Computed values

Compound	Symmetry	System	Method	Remark	Result	experimental value
ordered Sc0.6Ga0.4N(010) surface	Immm	6.7 Å thick film	HISS	-	calculated lowest direct bandgap 2.545 eV	-
calcium nitride hydride(11-20) surface	R-3m	3.5 Å thick film	GW (G0W0@r²SCAN)	-	calculated lowest direct bandgap 2.505 eV	-
Li2TeI6	R-3	-	HSE06+D3	-	calculated lowest direct bandgap 2.728 eV; mh* (harmonic average over directions) 1.419 m_0	-
α-gallium fluoride(10-10) surface	-	4.3 Å thick film	HSE06	doubtful: the cells may differ in a second way, such as a distortion that only some of them made, so their differences needn't come from the stated change	calculated lowest direct bandgap 7.152 eV	bulk GaF3 (R-3c): band gap = 9.8 eV
GeSi4	I41/amd	(101) surface, 11.5 Å film, hydrogen-capped	HSE06	-	calculated lowest direct bandgap 1.660 eV	-
K2Na2HgAs2 (potassium sodium mercury arsenide)	R-3m	(11-20) surface plane, 10.6 Å thick film	HISS	-	calculated lowest direct bandgap 1.360 eV	-
rutile-type calcium chloride	-	-	HSE06	-	calculated lowest direct bandgap 6.852 eV	CaCl2 (Pnnm): band gap = 10.5 eV (single crystal, XPS and quantum yield)
MgSnPAs(010) surface	Cc	8.5 Å thick film	HSE06	-	calculated lowest direct bandgap 1.887 eV	-
ordered K0.4Li0.6Br(010) surface	C2/m	6.3 Å thick film	HISS	-	calculated lowest direct bandgap 5.445 eV	-
Bi2STeI2	Pm	freestanding sheet, 3L	HISS+SOC	-	calculated lowest direct bandgap 0.473 eV	-
CsSnSbBr6	P312	-	r²SCAN-L	-	calculated lowest direct bandgap 2.673 eV	-
Al6PAs5(100) surface	C2	6.0 Å thick film	GGA-PBEsol	-	calculated lowest direct bandgap 0.311 eV	-
PbClI	P3m1	freestanding sheet, 2L	rev-vdW-DF2	-	calculated lowest direct bandgap 2.736 eV	-
MgH2OCl2	Pnma	-	r²SCAN	-	calculated lowest direct bandgap 6.333 eV	-
strontium iodide	R-3m	freestanding sheet, 2L	GW (G0W0@r²SCAN)	-	calculated lowest direct bandgap 6.872 eV	-
Li2MgZnN2 (lithium magnesium zinc nitride)	R3m	(11-20) surface plane, 8.7 Å thick film	GGA-PBEsol	-	calculated lowest direct bandgap 0.907 eV	-